Computed values

* LaTeI (Pmmn): HSE06 volume per atom 49.1 Å³ per atom
* GaGeTe (R-3m): HSE06 calculated E_gap 0.91 eV
* shortite Na2Ca2(CO3)3, (011) facet: r2SCAN+rVV10 (remark: may be polar) γ_surf 1.02 J/m^2
* Ta3O8 (Pmma): r2SCAN K0 190 GPa
* BeAl2SiN4 (Pc): r2SCAN density 3.27 g cm⁻³, E_hull (compound itself excluded from the hull) 19 meV atom⁻¹, cohesive energy Ec 5.85 eV per atom
* Mg3In (R-3m): r2SCAN+rVV10 volume per atom 22.0 Å³ per atom
* IrO3 (R-3c), F interstitial (F_i): r2SCAN (remark: with one O atom pushed out of its site, with the framework broken) interstitial fluorine binding energy -0.60 eV
* Hf2Cu2In (P42/mnm): r2SCAN+rVV10 (remark: the magnetic order is undecided) max. atomic moment 0.10 μ_B, saturation magnetisation μ_0M_s 0.05 T, absolute value of the spin polarization at EF 28 %, E(lowest non-FM order) − E(FM) 2 meV per magnetic atom
* MgSb4Te7 (P-3m1), (10-12) facet: r2SCAN+rVV10 γ_surf 0.46 J/m^2
* La3AlO6 (Cmc21): HSE06 volume per atom 15.5 Å³ per atom
* LaSiTe3 (P21/c): r2SCAN+rVV10 ΔHf -1.02 eV per atom
* Fe5Sn (C2/m), (31-2) facet: r2SCAN γ_surf 1.95 J/m^2